First-principles data

| crystal | method | remark | log10 of the doping limit per cubic centimeter |
|---|---|---|---|
| 900 °C-grown Ge with 10^20.55/cm³ Ga doping | VASP (PBEsol with hybrid band edges) | in holes, at the solubility limit | 20.67 |
| WS₂ containing 10^15.8 Ti atoms/cm³, grown at 1100 °C and anion richness 0.7 (0 = anion-poor, 1 = anion-rich) | VASP (PBEsol) | in holes, at the solubility limit | 18.58 |
| InSe containing 10^17.7 Cd atoms/cm³, grown at 650 °C and anion richness 1 (0 = anion-poor, 1 = anion-rich) | Our DFT code (r2SCAN) | in holes, at the solubility limit | 17.44 |
| GaAs-based alloy (AlAs fraction: 32%, dopant: Be, doping level: 10^17.4/cm³, growth temp.: 900 °C, anion share: 0.5) | Our DFT code (r2SCAN) | in holes, at the solubility limit | 20.31 |
| SnS containing 10^19.5 Na atoms/cm³, grown at 650 °C and anion richness 1 (0 = anion-poor, 1 = anion-rich) | VASP (PBEsol with hybrid band edges) | in holes, at the solubility limit | 20.48 |
| ZnTe containing 10^19.4 Na atoms/cm³, grown at 300 °C and anion richness 0.31 (0 = anion-poor, 1 = anion-rich) | Our DFT code (r2SCAN) | in holes, at the solubility limit | 14.75 |
| aluminum-doped 4H-SiC with a doping concentration of 10^19.6 cm⁻³, grown at 1950 °C, an anion share of 0.5 and a hydrogen pressure of 10^−1 bar | Our DFT code (r2SCAN) | hydrogen from H2 or its compound with the anion, whichever gives it the lower chemical potential; in holes, at the solubility limit | 20.34 |
| SiGe:Ga,As (20% Ge, N_Ga = 10^19.15 cm⁻³, N_As = 10^19.1 cm⁻³, T_growth = 700 °C) | VASP (PBEsol with hybrid band edges) | in holes, at the solubility limit | 19.27 |
| GaSb, doped with 10^17.6 cm⁻³ Zn, grown at 500 °C with anion share 0.55 | HSE (33% exact exchange) defect and phase energies with PBEsol corrections in mass action | in holes, at the solubility limit | 20.38 |
| SnSe containing 10^16.3 Ga atoms/cm³, grown at 400 °C and anion richness 1 (0 = anion-poor, 1 = anion-rich) | VASP (PBEsol with hybrid band edges) | in holes, at the solubility limit | 18.57 |
| ZnTe, doped with 10^19.1 cm⁻³ P, grown at 1000 °C with anion share 0.4 | Our DFT code (r2SCAN) | in holes, at the solubility limit | 20.26 |
| AlAs containing 10^17.2 Be atoms/cm³, grown at 900 °C and anion richness 0.1 (0 = anion-poor, 1 = anion-rich) | VASP (PBEsol) | in holes, at the solubility limit | 19.15 |
| 10^18 cm⁻³ Al-doped 4H-SiC from growth at 1600 °C and anion share 1 | HSE06 defect energies with PBEsol corrections in mass action | in holes, at the solubility limit | 18.28 |
| GaSe containing 10^18.25 P atoms/cm³, grown at 650 °C and anion richness 1 (0 = anion-poor, 1 = anion-rich) | VASP (PBEsol) | in holes, at the solubility limit | 17.28 |
| 4H polytype of SiC containing 10^20.7 Al atoms/cm³ and 10^19.8 Ge atoms/cm³ as dopants after growth at 2075 °C with anion share 0.9 | VASP (PBEsol with hybrid band edges) | in holes, at the solubility limit | 17.83 |
| InP–AlP alloy (15% AlP) doped with Mg to 10^18.3 cm⁻³, grown at 720 °C, anion share 0.75 and a hydrogen partial pressure of 10^−1 bar, with a post-growth anneal at 550 °C | Our DFT code (r2SCAN) | in holes, at the solubility limit | 18.69 |
| SnS–SnSe alloy (10% SnSe) doped with Li to 10^19.42 cm⁻³, grown at 400 °C, anion share 1 and a hydrogen partial pressure of 10^−1.5 bar, with a post-growth anneal at 400 °C | Our DFT code (r2SCAN) | hydrogen from H2 or its compound with the anion, whichever gives it the lower chemical potential; in holes, at the solubility limit | 20.33 |
| CuAlO₂–CuGaO₂ alloy (50% CuGaO₂) doped with Mg to 10^20.5 cm⁻³, grown at 950 °C, anion share 0.6, copper share 1 and a hydrogen partial pressure of 10^−2 bar, with a post-growth anneal at 600 °C | Our DFT code (r2SCAN) | hydrogen from H2 or its compound with the anion, whichever gives it the lower chemical potential; in holes, at the solubility limit | 20.99 |
| silicon containing 10^19.75 Ga atoms/cm³ and 10^16 P atoms/cm³, heat-treated at 600 °C following growth in a 10^−4 bar hydrogen ambient at 1100 °C | Our DFT code (r2SCAN) | in holes, at the solubility limit | 20.39 |
| AlSb with 28% GaSb, doped with 10^19.35 cm⁻³ Zn, grown at 700 °C with anion share 0.7 and 10^−1 bar of hydrogen, annealed at 450 °C | Our DFT code (r2SCAN) | in holes, at the solubility limit | 20.62 |
| BP, doped with 10^17.4 cm⁻³ Be, grown at 1100 °C with anion share 1 | HSE (25% exact exchange, 33% in cubic BN) defect energies in mass action | in holes, at the solubility limit | 17.77 |
| AlSb-based alloy (GaSb fraction: 50%, dopant: Zn, doping level: 10^17.6/cm³, growth temp.: 500 °C, anion share: 0.27) | HSE (33% exact exchange) defect and phase energies with PBEsol corrections in mass action | in holes, at the solubility limit | 19.59 |
| SnO containing 10^19.6 Na atoms/cm³, grown at 700 °C and anion richness 1 (0 = anion-poor, 1 = anion-rich) | HSE (33% exact exchange) defect energies in mass action | in holes, at the solubility limit | 19.60 |
| GaAs, doped with 10^19.6 cm⁻³ Be, grown at 900 °C with anion share 1 and 10^−1 bar of hydrogen, annealed at 725 °C | VASP (PBEsol) | in holes, at the solubility limit | 20.65 |